Computed values

Ir2Pt in Immm, on the lattice of Ir2Ni | HSE06 | calculated bandgap energy 0.00 eV